Computed values

formula  space group  system  method  electron work function [eV]
CrN2  P63/mmc  (10-11) surface, no spin  r2SCAN  4.36
LiNi2P2  I4/mmm  (001) surface, ISPIN = 1  r2SCAN  3.61
InSnS2  R-3m  (11-20) surface  r²SCAN+rVV10  4.49
NbS2 (niobium disulfide)  R-3m  (0001) surface  r²SCAN+D4  5.46
SnBi2Sb2  P-3m1  (0001) surface  r2SCAN  3.64
Os4Ga2Al2Ge3  P-4c2  (001) surface  r2SCAN  4.46
WPt  Pmma  (011) surface  r2SCAN  4.91
Na4Pd2O  I4/mmm  (101) surface  r2SCAN  2.58
CuAl2Si2As5  C2  (10-1) surface  r2SCAN  4.92
Rb3Au3Zn4  P21/m  (11-4) surface  r2SCAN  2.65
ordered W0.75Mo0.25  Pm-3n  (100) surface  r²SCAN+rVV10  4.64
TaW6  R-3m  (10-10) surface  r²SCAN+D4  4.24